Formula & Symmetry & System & Theory & Result \\
\hline
Ca$_2$H$_6$Mn & Fm$\bar{3}$m, #225 & - & r²SCAN & minimum manganese–hydrogen bond distance d$_{min}$ 1.65 Å; minimum calcium–hydrogen bond distance d$_{min}$ 2.50 Å \\
AgAu$_2$Sn$_3$ & Pnma, #62 & recoil-free γ-ray resonance absorption by tin-119 & r²SCAN & mean isomer shift δ with respect to CaSnO$_3$ or SnO$_2$ 2.52 mm/s \\